DFT results

1. PdTeSe [C2/m], (001) surface, 5.8 Å film: DFT (PBE) surface energy γ 0.32 J/m^2
2. WCoP(010) slab [Pnma, orthorhombic], film thickness 7.5 Å: DFT-LDA (remark: doubtful: it includes the strain energy of another functional's geometry) surface energy γ 3.12 J/m^2